First-principles data

Calculations on a surface Co atom (bonded to 9 Co, and to In of the adsorbate; level with the adsorbate-free surface's top heavy atom; one of 3 alike) beside reacted InMe3 (split into CH3In (on Co) and 2 × CH3 (on Co)) on clean Co(0001) surface (θ = 1.19 nm⁻²) with RPBE ΔSCF on r2SCAN+rVV10 geometries (remark: its lab check passed, but had no case like this; other products may be lower; about the mean of a spin-split line) yield a ΔEB(Co 2p3/2) relative to the substrate line of -0.18 eV. Calculations on a surface Co atom (bonded to 7 Si, and to I of the adsorbate; 0.4 Å below the adsorbate-free surface's top heavy atom) beside intact adsorbed HI on clean Si-Co-Si trilayer-terminated CoSi2(111) (θ = 0.91 nm⁻²) with r2SCAN ΔSCF on r2SCAN+rVV10 geometries (remark: its lab check passed, but had no case like this; at best metastable, as a reacted form is lower) yield a ΔEB(Co 2p3/2) relative to the substrate line of -0.31 eV, an initial-state component of the Co 2p3/2 binding energy shift with respect to the substrate line of -0.11 eV and a Co 2p3/2 XPS shift due to final-state effects, measured from the substrate's own peak of -0.20 eV.